First-principles data

According to optPBE-vdW, the (101̄0) surface plane of trigonal Bi₂ZnO₆ in P3̄1m, trigonal (9.5 Å thin film) has a CBM depth below vacuum of 6.6 eV. At the hybrid DFT (HSE06) level, the (001) surface plane of monoclinic SnMgSi₂O₆ in C2/c, monoclinic (10.3 Å thin film) shows a CBM depth below vacuum of 2.4 eV. According to hybrid DFT (HSE06), the (010) surface of RbTlAu2I4 in I222 (4.3 Å film) has a CBM depth below vacuum of 2.5 eV. According to hybrid DFT (HSE06), a (110) film of FeP4 (about 9 Å thick, with Sb for the outermost P) has a CBM depth below vacuum of 3.6 eV. According to hybrid DFT (HSE06), a (110)-cut slab of ScRbCs₂F₆ (thickness t ≈ 13 Å (ordered-cell indices), H substitution at the outermost F sites) has a CBM depth below vacuum of 1.2 eV. At the HISS level, the (010) surface of TiVO4 in P21/m (5.5 Å film) (remark: doubtful) shows a CBM depth below vacuum of 4.2 eV. According to HSE12, the (010) surface plane of triclinic AuSbS₂ in P1̄, triclinic (11.6 Å thin film) has a CBM depth below vacuum of 4.2 eV. According to DFT-LDA, a 2D sheet of monoclinic Mo₄S₅Se₂Te in Pm, monoclinic (3 ML) (remark: doubtful) has a CBM depth below vacuum of 3.8 eV. According to hybrid DFT (HSE06), the (010) surface plane of orthorhombic ordered Mg₀.₅Cd₀.₅S in Pmc2₁, orthorhombic (14.1 Å thin film) has a CBM depth below vacuum of 3.7 eV. At the EV93 level, the (112̄0) surface plane of rhombohedral InCdAsS in R3m, rhombohedral (6.3 Å thin film) shows a CBM depth below vacuum of 3.6 eV. At the v2-sregTM level, the (100) surface plane of tetragonal YbCs₂Cl₄ in I4/mmm, tetragonal (10.6 Å thin film) (remark: 4f levels left out) shows a CBM depth below vacuum of 1.3 eV. At the DFT-LDA level, Ge substituting for Si in a sheet of ScSiSe3 (1 in 8) shows a CBM depth below vacuum of 5.1 eV.